thermal ALD of Ni2Si on Ni-terminated δ-Ni2Si(100) (axes b < a < c) from Ni(CO)4, then SiH2Cl2, doses: 10 Pa for 2 s then 100 Pa for 10 s, with 5 s purges
functional: a mean-field microkinetic model on RPBE//rev-vdW-DF2 (worse than guessing on published processes)
remark: this model missed its lab check; growth from the precursor alone may be false; the model has no sink for the precursor's carbon, so any that stays limits growth; some by-products' volatility is assumed; unlimited, CVD-like growth from an endless supply of gas, with solid C favoured
net Ni growth per cycle (300 °C): 28000 atoms/nm²

thermal atomic layer deposition of NiSi on the Ni/Si-terminated NiSi(111) surface using alternating bis(ethylcyclopentadienyl)nickel and Si2H6 pulses, nickel precursor first, doses: 10 Pa for 2 s then 100 Pa for 10 s, with 5 s purges
functional: a mean-field microkinetic model on optB88-vdW//rev-vdW-DF2 (worse than guessing on published processes)
remark: this model missed its lab check; growth from the precursor alone may be false; the model has no sink for the precursor's carbon, so any that stays limits growth; self-limited growth, off the film's composition
net Ni growth per cycle (100 °C): 0.16 atoms/nm²
net Si growth per cycle (100 °C): 0.31 atoms/nm²

thermal ALD of nickel on Ni(111) with NiCl2 as the precursor and 1,3-cyclohexadiene as the co-reactant, doses: 10 Pa for 2 s then 100 Pa for 10 s, with 5 s purges, chd: 1,3-cyclohexadiene
functional: a mean-field microkinetic model on optB88-vdW//rev-vdW-DF2 (worse than guessing on published processes)
remark: this model missed its lab check; growth may be false or begin too cold, as the functionals may put it too far downhill; self-limited growth
net Ni growth per cycle (200 °C): 1.1 atoms/nm²